{"compound": "reaction Mo(cyclo[CCHCHCHCH])CpCl2* → MoCpCl2* + cyclo[CCHCHCHCH]* on Mo(110)", "method": "harmonic transition-state theory on rev-vdW-DF2", "remark": "this method missed its lab check on barriers; an adsorbate's ring lies on the surface, and has nearly left its metal", "log10 of the forward rate constant in s⁻¹ at 200 °C": 2.3, "log10 of the forward rate constant in s⁻¹ at 300 °C": 4.1, "log10 of the forward rate constant in s⁻¹ at 400 °C": 5.4}